Calculated properties

Br3CsTi in P6_3/mmc; DFT-LDA (remark: doubtful: it includes the strain energy of another functional's geometry); enthalpy of formation -1.71 eV per atom
FeO6Sb2Sc in R3m; WC (remark: not the ground state; doubtful: it includes the strain energy of another functional's geometry); enthalpy of formation -1.80 eV per atom